Bi3ScS6 (P21/c) by DD-r2SCANH with spin-orbit coupling -> excess of the least direct gap over the band gap by DD-r2SCANH 0.20 eV
LiVMoO6 (P2/m) by G0W0@r2SCAN -> theoretical band gap by G0W0 4.20 eV
Ga₇TcSi₈O₂₈ (P1, #1) by DFT-HSE06 -> theoretical band gap 1.79 eV
Er₄Rh₃Pt₉ (Pm3̄m, #221) by DFT-r2SCAN -> formation energy -1.02 eV/atom